Simulation summary

1. Au$_{3}$ZnAl [Cmcm]: DFT (r2SCAN) gold 5d occupation number per atom 9.7, centre of gravity of the occupied Au 5d states with respect to the Fermi energy -5.33 eV, zinc 3d occupation number per atom 10, centre of gravity of the occupied Zn 3d states with respect to the Fermi energy -8.15 eV, aluminum 3p occupation number per atom 2.8, centre of gravity of the occupied Al 3p states with respect to the Fermi energy -4.68 eV
2. Mg$_{2}$ZnAs$_{2}$ [Ibam]: DFT (r2SCAN) zinc 3d occupation number per atom 10, centroid of the occupied Zn 3d PDOS (E$_{VBM}$ = 0) -7.81 eV, arsenic 4s occupation number per atom 1.8, centroid of the occupied As 4s PDOS (E$_{VBM}$ = 0) -10.89 eV, arsenic 4p occupation number per atom 4.8, centroid of the occupied As 4p PDOS (E$_{VBM}$ = 0) -2.74 eV
3. C$_{6}$H$_{8}$B$_{2}$O$_{4}$ [P$\bar{1}$]: r2SCAN+rVV10 carbon 2p occupation number per atom 2.9, centroid of the occupied C 2p PDOS (E$_{VBM}$ = 0) -3.98 eV, hydrogen 1s occupation number per atom 0.5, centroid of the occupied H 1s PDOS (E$_{VBM}$ = 0) -6.15 eV, boron 2p occupation number per atom 1.3, centroid of the occupied B 2p PDOS (E$_{VBM}$ = 0) -5.25 eV
4. NbRu$_{2}$Pd [P4/mmm]: DFT (r2SCAN) niobium 4d occupation number per atom 4.0, centre of gravity of the occupied Nb 4d states with respect to the Fermi energy -2.93 eV, ruthenium 4d occupation number per atom 7.2, centre of gravity of the occupied Ru 4d states with respect to the Fermi energy -2.53 eV, palladium 4d occupation number per atom 9.0, centre of gravity of the occupied Pd 4d states with respect to the Fermi energy -3.96 eV
5. SrAgIn$_{3}$ [Cmcm]: DFT (r2SCAN) silver 4d occupation number per atom 9.8, centre of gravity of the occupied Ag 4d states with respect to the Fermi energy -5.17 eV, indium 5s occupation number per atom 1.2, centre of gravity of the occupied In 5s states with respect to the Fermi energy -5.50 eV, indium 5p occupation number per atom 2.4, centre of gravity of the occupied In 5p states with respect to the Fermi energy -2.67 eV
6. Li2RuO3 [C2/m]: DFT (r2SCAN) ruthenium 4d occupation number per atom 6.0, centre of gravity of the occupied Ru 4d states with respect to the Fermi energy -4.12 eV, oxygen 2p occupation number per atom 5.0, centre of gravity of the occupied O 2p states with respect to the Fermi energy -4.41 eV
7. In2UCl6 [P21/c]: r2SCAN+U indium 5s occupation number per atom 1.9, centroid of the occupied In 5s PDOS (E$_{VBM}$ = 0) -1.79 eV, indium 5p occupation number per atom 0.7, uranium 6d occupation number per atom 2.1, uranium 5f occupation number per atom 2.8, centroid of the occupied U 5f PDOS (E$_{VBM}$ = 0) -0.77 eV
8. KCuBr$_{3}$ [P2$_{1}$/c]: r2SCAN+U+rVV10 potassium 3p occupation number per atom 6.0, centroid of the occupied K 3p PDOS (E$_{VBM}$ = 0) -12.23 eV, copper 3d occupation number per atom 9.5, centroid of the occupied Cu 3d PDOS (E$_{VBM}$ = 0) -3.32 eV, bromine 4p occupation number per atom 5.5, centroid of the occupied Br 4p PDOS (E$_{VBM}$ = 0) -1.73 eV